{"compound": "one adsorbed In atom on an Au(100) substrate", "method": "r²SCAN+rVV10", "shortest adatom–Au bond length at the saddle point of the hop with the lowest activation energy [angstrom]": 2.71, "height above the topmost atom of the clean surface at the saddle point of the lowest-barrier hop [angstrom]": 2.22, "Bader charge at the saddle point for the most favorable hop [e]": 0.60, "magnitude of the adatom's Hirshfeld spin moment at the transition state of the lowest-barrier hop [μB]": 0.00}
{"compound": "Si–O scission (cluster: Si(OSiH3)(CH3)2-OSiH3, model for: low-k SiCOH, etchant: aq. H3PO4 with H3O⁺)", "system": "3 additional explicit water molecules, 1 M preassociated etchant, associative pathway", "method": "r²SCAN-D4/SMD//B3LYP-D4", "remark": "this method missed its lab check", "Gibbs energy of activation at 25 °C taken as the largest increase from the reactants or any preceding minimum [kJ/mol]": 87.2, "log10 of the pseudo-first-order Eyring rate constant per bond in s⁻¹ at 25 °C and 1 mol/L preassociated etchant": -2.5}
{"compound": "Rh(CH2CHCH2)(CO)2* dissociation to Rh(CO)2* + CH2CHCH2* on Rh-precovered RhAl(110) (Al/Rh termination, 15.8 Rh adatoms nm⁻²)", "system": "surface cell area 1.01 nm²", "method": "harmonic transition-state theory on RPBE//rev-vdW-DF2", "remark": "the saddle is mainly another motion than the bond's breaking; may be too fast, as any rise to the separated fragments isn't counted", "base-10 logarithm of the reactive sticking coefficient at 300 °C": -2.9}
{"compound": "InGaZnO4 (amorphous, 6.9 surface OH per nm²)", "system": "C atom (in C5HF6O2; bonded to O and 2 C; one of 2 alike) of reacted hexafluoroacetylacetone (enol) (split into C5HF6O2 (on Ga) and H (on O)), surface coverage 0.86 nm⁻²", "method": "HSE06 ΔSCF on r²SCAN+rVV10 geometries", "remark": "not checked against measurements; one small patch, and a learned potential made the glass; the surface is metastable, as it has a lower form; other products may be lower; less sure, as electrons probably drifted into a level that the hole pulls down", "core-level C 1s binding-energy shift (relative to C bonded to O and 2 C in gaseous Hhfac, a mean over 2 such atoms) [eV]": -1.76}
{"compound": "HCOO adsorbed on Mo(110) precovered with 2.7 N(CH3)2 per nm²", "system": "1.12 nm² cell", "method": "RPBE//rev-vdW-DF2", "remark": "the same calculation in rev-vdW-DF2 missed its lab check on clean surfaces", "E_form (ref. H2O(g), CH4(g), H2(g)) [eV]": 0.93, "weakening of adsorption relative to the clean surface (positive if weaker) [eV]": -0.05}
{"compound": "bare monoclinic-phase HfO2 (-111) substrate", "system": "adsorbed product of the step SiCl4 → SiCl3* + Cl*, surface coverage 0.76 nm⁻²", "method": "r²SCAN on r²SCAN+rVV10 geometries", "remark": "the product may have lower forms", "change in the vacuum energy level from the adsorbate-free to the adsorbate-covered surface [eV]": 0.19}
{"compound": "Cl diffusion along the coincidence interface of Rh(111) with N-terminated TiN(111)", "system": "matched at 16:13 surface cells, rotated by 13.9°, TiN strained by -0.4% and -0.4%", "method": "RPBE", "remark": "the same calculation in r2SCAN missed its lab check; an idealized interface", "segregation energy from the energetically most favorable site in bulk rhodium (negative if exothermic) [eV]": -1.57}
{"compound": "the product complex of the gas-phase ligand exchange RhCl3 + SiH2I2 → RhCl2I + SiH2ClI", "system": "singlet", "method": "ωB97X-D3(BJ)", "remark": "a ground state's spin is unsure", "S − S(separated reactants) at 298 K and 1 bar [J/(mol K)]": -179.0}
{"compound": "an isolated pair of neutral Hf and Tl atoms", "system": "lowest electronic state found, relative to the separate atoms", "method": "scalar-relativistic ωB97M-V", "remark": "not checked against measurements; lacks spin-orbit coupling, which matters here", "interatomic potential energy U(r) at r = 2 Å [eV]": 4.902, "interatomic potential energy U(r) at r = 2.2 Å [eV]": 1.500, "interatomic potential energy U(r) at r = 2.4 Å [eV]": -0.076, "interatomic potential energy U(r) at r = 2.6 Å [eV]": -0.828}
{"compound": "free-standing ZrO2 slab (parent phase: polar orthorhombic Pca21, orientation: (001), cation layers: 6)", "system": "polar axis along c, 1×2 supercell (53 Å²) with 2 OH⁻ adsorbed on the positive surface and 2 H⁺ on the negative surface, 1 Zn substituting for Zr and 1 oxygen vacancy, dopants in the outermost cation layer of the positive polar surface", "method": "PBEsol on r²SCAN+rVV10 geometries", "remark": "not checked against measurements; the doped film is only metastable", "E_sol (wurtzite ZnO consumed, monoclinic ZrO2 released) [eV per Zn]": 0.422}
{"compound": "amorphous Al2O3 on amorphous SiO2", "system": "O vacancy with added 2 H (charge +4; 2.0 Å into the amorphous Al2O3 from the interface; nearest its centre are O at 1.2 Å, H at 1.7 Å and Al at 1.8 Å) in a stack", "method": "PBEsol on HSE06 geometries", "remark": "atoms' shifts narrowly missed their lab check; one small model of the interface; includes a wider rearrangement of the stack; an unsure alignment; atoms move off their sites; the passivant doesn't stay bonded at the defect", "initial-state O 1s binding energy shift due to the defect, for a single atom 4.4 Å from the defect centre [eV]": 1.94}
{"compound": "Si₂Ge≡Si• defect at a HfO2/SiO2 dielectric on Si0.75Ge0.25(001) pseudomorphic to Si", "system": "0.4 Å into the Si0.75Ge0.25 from interface 1, the upper (001) face of Si0.75Ge0.25 against SiO2, total charge 0, reaction: Si-H + HF → Si-F + H2", "method": "HISS", "remark": "one path at one site in one model; not checked against measurements", "backward barrier [eV]": 2.68}
{"compound": "ZnO(0001) (wurtzite, hydroxylated, 5.6 bridging OH/nm²)", "system": "C atom (bonded to 3 H and C; one of 2 alike) of intact adsorbed ZnEt2, surface coverage 0.92 nm⁻²", "method": "PBEsol ΔSCF on r²SCAN+rVV10 geometries", "remark": "its lab check passed, but had no case like this; the slab has an unscreened polarization field; the slab's own field lowers the top's lines by roughly 0.2 eV against the substrate's; at best metastable, as a reacted form is lower; a bond of the surface opens", "binding energy Eb of the carbon 1s level with respect to the vacuum level of the surface without adsorbates (calibrated to one measured line) [eV]": 288.24}
{"compound": "nitrided SiO2 on the (0001) and (000-1) faces of 4H-SiC", "system": "O atom (bonded to 2 Si at 1.58 to 1.69 Å with an angle of 145°; 2.3 Å from the defect's centre; 0.9 Å into the amorphous SiO2 from the interface at the C face (000-1) of 4H-SiC) at interstitial H (charge -1; 0.2 Å into the amorphous SiO2 from the interface at the C face (000-1) of 4H-SiC) in a stack", "method": "PBEsol ΔSCF on HSE06 geometries", "remark": "atoms' shifts narrowly missed their lab check; one small model of the interface; atoms move off their sites", "XPS binding-energy shift of O 1s from the same atom's defect-free value [eV]": -1.48, "O 1s binding-energy shift excluding final-state screening, vs. the same atom with no defect [eV]": -1.68, "final-state relaxation contribution to the O 1s BE shift vs. the same atom with no defect [eV]": 0.20}
{"compound": "In-Ga-Zn oxide (amorphous, 2:3:1 metal atomic ratio)", "system": "O atom (neighbours Ga at 1.92 Å (which has 4 O), Ga at 2.15 Å (5 O), In at 2.17 Å (5 O), In at 2.26 Å (6 O)), defect-free, melt-quenched sample 7, broadened by 1 eV, energy scale aligned to the experimental peak of ZnO", "method": "r²SCAN with half a core hole", "remark": "not checked against measurements; a learned potential made the glass", "absolute height of the 1st of 4 peaks in the oxygen K-edge absorption spectrum [Mb]": 1.03, "cross section at the 2nd of 4 maxima in the O K-edge NEXAFS [Mb]": 0.93, "O K-edge XANES intensity at the top of peak 3 of 4 (as a cross section) [Mb]": 1.01, "O K-edge NEXAFS peak height (absolute cross section, 4th of 4 peaks) [Mb]": 0.50}
{"compound": "added Zn atom in a-W50Si20N30", "system": "optimized from starting points in the largest free-volume pockets, avg. over sites", "method": "DFT-r2SCAN", "remark": "a learned potential made the glass", "Bader charge of Zn at the saddle point of the lowest-barrier hop [e]": 0.24, "atoms-in-molecules (AIM) volume of Zn at the saddle of the easiest diffusion jump [Å³]": 12.1, "Zn magmom at the transition state of the easiest hop [μB]": 0, "nearest-neighbour distance of Zn at the saddle point of the lowest-barrier hop [angstrom]": 2.16}